Calculated properties

amorphous HfO2 surface bearing 6.7 OH groups per nm², reaction C6H15OSi* + H* → C6H16OSi at a full inhibitor layer of butyl(dimethylamino)dimethylsilane (bound by SiMe2(nBu)(NMe2) + H* → SiC6H15* + C2H7N; 2.5 per nm²), A = 1.19 nm² per cell
functional: ωB97M-V//r2SCAN+rVV10
remark: r2SCAN+rVV10 missed its lab check on layers' densities and losses; one patch of a glass that a learned potential made; other bonds change too
reaction energy (to the separated products): 1.87 eV
desorption energy of the gaseous product: 1.62 eV

dissociation of adsorbed C2H6 into 2 adsorbed CH3 on Ir(211)
functional: optB88-vdW//rev-vdW-DF2
remark: not checked against measurements
reaction energy (each species adsorbed separately): -0.70 eV